{"formula": "InMnF₃", "sg": "Ama2", "case": "(1 0 0) surface plane, 8.1 Å thick", "xc": "HSEsol", "remark": "not the ground state", "maximum spin magnetic moment on a single atom [Bohr magnetons]": 4.329}
{"formula": "ordered Mg₀.₄Zn₀.₆S₀.₈Se₀.₂", "sg": "I-4m2", "case": "P atom occupying a S lattice site (PS) (next to 4 Zn), substituted fraction x = 1/12", "xc": "MACE-MPA-0 (machine-learned potential)", "energy of substitution [eV]": 1.62}
{"formula": "Ir₃Co₂", "sg": "R-3m", "case": "(10-11) surface plane, 9.2 Å thick", "xc": "DFT (LDA)", "E_vac − EF [eV]": 5.08}
{"formula": "MgNi₃", "sg": "P6₃/mmc", "case": "(0001) surface plane, 4.1 Å thick", "xc": "SevenNet-l3i5 (machine-learned potential)", "surface energy [J m-2]": 1.47}